Computed values

DFT (r2SCAN) run on Cu3Au4Al2 (space group C2/m) finished: maximum ρλ over the transport axes = 9.40 ×10⁻¹⁶ Ω m²
DFT (r2SCAN) run on SrLaSn2 (space group Pmc21) finished: maximum ρλ over the transport axes = 73.3 ×10⁻¹⁶ Ω m², degree of transport spin polarisation = 29 %
DFT (r2SCAN) run on ScCoSn (space group P-62m) finished: maximum ρλ over the transport axes = 67.2 ×10⁻¹⁶ Ω m²
DFT (r2SCAN) run on ScNi2Sb2 (space group P4/nmm) finished: maximum ρλ over the transport axes = 27.9 ×10⁻¹⁶ Ω m²
DFT (r2SCAN) run on Mg4Ir2SnSi (space group P-6m2) finished: maximum ρλ over the transport axes = 73.8 ×10⁻¹⁶ Ω m²
r2SCAN+rVV10 run on BaLaCu2Sb2 (space group P-3m1) finished: maximum ρλ over the transport axes = 722 ×10⁻¹⁶ Ω m²
DFT (r2SCAN) run on Hf2RuRh (space group Pmma) finished: maximum ρλ over the transport axes = 11.3 ×10⁻¹⁶ Ω m²
DFT (r2SCAN) run on MgRh3O6 (space group P2/m) finished: maximum ρλ over the transport axes = 45.9 ×10⁻¹⁶ Ω m², degree of transport spin polarisation = -7 %
DFT (r2SCAN) run on VWSi4 (space group C2/m) finished: maximum ρλ over the transport axes = 25.6 ×10⁻¹⁶ Ω m²
DFT (r2SCAN) run on Sr2Pt3AlSi4 (space group P-4m2) finished: maximum ρλ over the transport axes = 27.4 ×10⁻¹⁶ Ω m²
DFT (r2SCAN) run on MnPd6Ag3 (space group P21/m) finished: maximum ρλ over the transport axes = 25.9 ×10⁻¹⁶ Ω m²
DFT (r2SCAN) run on Y2FePt4Ge3 (space group P-4m2) finished: maximum ρλ over the transport axes = 326 ×10⁻¹⁶ Ω m²
DFT (r2SCAN) run on Zr6NiZn2 (space group P-62m) finished: maximum ρλ over the transport axes = 28.2 ×10⁻¹⁶ Ω m², degree of transport spin polarisation = 35 %
DFT (r2SCAN) run on Ti5AuGa2 (space group I4/mcm) finished: maximum ρλ over the transport axes = 39.1 ×10⁻¹⁶ Ω m²
DFT (r2SCAN) run on Sr3Pd2Cu (space group Pnma) finished: maximum ρλ over the transport axes = 37.7 ×10⁻¹⁶ Ω m²
DFT (r2SCAN) run on V8Ga2P (space group C2/m) finished: maximum ρλ over the transport axes = 53.2 ×10⁻¹⁶ Ω m²